Formula	Space group	Method	Bulk over shear modulus	Longitudinal sound speed [km/s]	Transverse sound speed [km/s]	Mean sound speed [km/s]	Debye temperature [K]	Minimum lattice thermal conductivity [W/(m K)]
Bi2MnScO6	No. 15	r²SCAN+U	1.57	4.76	2.79	3.10	391	1.0